Simulation summary

monoclinic Ga2O3 (C2/c, no. 15); PBEsol; mean distance from the Ga site to its 5 nearest neighbours 1.949 Å
monoclinic Sn2GeGa (Cm, no. 8); PBEsol; mean distance from the Ga site to its 5 nearest neighbours 2.831 Å